{"formula": "bare a-Al2O3", "case": "etch step *AlCl2 + HCl(g) → *AlCl2-Cl + H (on 1 O) (HCl splitting its H-Cl bond; once the site has reacted with 2 HCl), at a site with one Al that starts bonded to O at 1.84, O at 1.87, O at 1.90, Cl at 2.12 and Cl at 2.39 Å, 1.11 nm² cell", "xc": "r²SCAN+rVV10", "remark": "one patch of a glass that a learned potential made", "length of the new Al-Cl bond in the product [Å]": 2.30}